First-principles data

r²SCAN+rVV10 gives the band of the Si-O stretch of OH bonded to Si (mixed with the motion of the slab's own bonds; 2 modes per cell) at the reacting site before the step O-HfI3* + H → O-HfI2* + HI (earlier: HfI4 binds at O-H and loses I as HI) on α-cristobalite SiO2(101) with 4.9 single silanols per nm² (1.6 nm² cell) (remark: not checked against measurements) an IR intensity per cell from the dynamic dipole normal to the surface of 34 km/mol.